- Bi2In2Se5 (P3m1, trigonal): r2SCAN+rVV10 D_calc 6.56 g/cc, formation energy with respect to competing phases 13 meV per atom, E_coh per atom 3.19 eV per atom
- Hg8Cd7NiO16 (C2/m, monoclinic): HSE06 D_calc 8.71 g/cc, formation energy with respect to competing phases 12 meV per atom
- (001)-oriented K3Ca2F7 surface (I4/mmm, tetragonal): r2SCAN+rVV10 ionization potential 7.23 eV
- LiNi4Cu7 (P-1, triclinic): r2SCAN net magnetization 0.00 μB/atom
- antiperovskite Ti3InN: r2SCAN bulk modulus K 154 GPa
- Sc5TaN6 (C2/m, monoclinic): PBEsol shear modulus 182 GPa, Young modulus 435 GPa
- Zr2Tc (Cmcm, orthorhombic): r2SCAN net magnetization 0.00 μB/atom
- CsGaSe3 (P2_1/c, monoclinic): PBEsol shear modulus 6 GPa, Young modulus 14 GPa